DFT results

amorphous InGaZnO4 quenched at 270 K/ps, Zn atom (bonded to 6 O; to 4 O without the defect; 3.49 Å from the defect) at an O vacancy (charge 0; the missing O was bonded to 1 In, 1 Ga and 2 Zn; nearest metals In at 1.6 Å, Zn at 1.8 Å, Ga at 2.3 Å, Zn at 2.8 Å and Ga at 3.4 Å) by r²SCAN (remark: such values missed their lab check; a learned potential made the glass) → nuclear quadrupole coupling constant C_Q of ⁶⁷Zn -22.2 MHz, electric-field-gradient (EFG) asymmetry η 0.12
amorphous In-Ga-Zn oxide (In:Ga:Zn = 2:2:1), Zn atom (bonded to 4 O; 3.03 Å from the defect) at interstitial H (charge -1; as a hydroxyl; nearest metals In at 2.5 Å, Zn at 2.5 Å, In at 2.9 Å, Zn at 3.0 Å and In at 3.2 Å) by HSE06 on r2SCAN geometries (remark: such values missed their lab check; a learned potential made the glass; metals trap two of the electrons, and in HSE06 such forms are almost never as stable as charge +1; includes a lasting rearrangement of the glass) → nuclear quadrupole coupling constant C_Q of ⁶⁷Zn 11.0 MHz
amorphous indium-zinc oxide (1:3 In:Zn), Zn atom (bonded to 4 O at 1.93 to 1.98 Å), pristine, quenched model 4 by r2SCAN with semicore states (remark: such values missed their lab check; a learned potential made the glass) → nuclear quadrupole coupling constant C_Q of ⁶⁷Zn 17.4 MHz
amorphous InGaZnO_x (In/Ga/Zn molar ratio 1/3/6), Zn atom (bonded to 4 O; 3.34 Å from the defect) at interstitial H (charge -1; as H on metal; nearest metals Ga at 1.6 Å, Zn at 2.0 Å, Zn at 2.1 Å, Zn at 3.2 Å and Zn at 3.3 Å) by r²SCAN (remark: such values missed their lab check; a learned potential made the glass; usually not the lowest form at this charge) → nuclear quadrupole coupling constant C_Q of ⁶⁷Zn -12.9 MHz, electric-field-gradient (EFG) asymmetry η 0.65
amorphous Ga-Zn oxide (Ga:Zn = 1:5), Zn atom (bonded to 4 O at 1.92 to 2.15 Å), defect-free, quenched sample 1 by r²SCAN (remark: such values missed their lab check; a learned potential made the glass) → nuclear quadrupole coupling constant C_Q of ⁶⁷Zn 21.1 MHz, electric-field-gradient (EFG) asymmetry η 0.15
amorphous InGaZnO_x (In/Ga/Zn molar ratio 1/1/2), Zn atom (neighbours O at 1.92, 2.12 and 2.13 Å; H at 1.72 Å; nearest metal Zn at 2.97 Å; 1.72 Å from the defect) at an O vacancy holding one H (charge -1; as H on metal; the missing O was bonded to 2 In and 2 Zn; nearest metals In at 1.7 Å, Zn at 1.9 Å, Zn at 2.0 Å, Zn at 2.6 Å and Zn at 3.3 Å) by LAK on r2SCAN geometries (remark: such values missed their lab check; a learned potential made the glass; it may ionize in a larger cell; metals trap two of the electrons, and in HSE06 such forms are almost never as stable as charge +1; includes a lasting rearrangement of the glass) → nuclear quadrupole coupling constant C_Q of ⁶⁷Zn -24.0 MHz, electric-field-gradient (EFG) asymmetry η 0.26
amorphous InGaZnO_x (In/Ga/Zn molar ratio 2/1/1), Zn atom (bonded to 3 O and 1 H; to 4 O without the defect; 2.20 Å from the defect) at an O vacancy holding two H (charge 0; as two H on metals; the missing O was bonded to 2 In and 2 Zn; nearest metals Zn at 2.0 Å, In at 2.1 Å, In at 2.2 Å, Zn at 2.5 Å and Zn at 3.4 Å) by r²SCAN (remark: such values missed their lab check; a learned potential made the glass) → nuclear quadrupole coupling constant C_Q of ⁶⁷Zn 53.5 MHz, electric-field-gradient (EFG) asymmetry η 0.17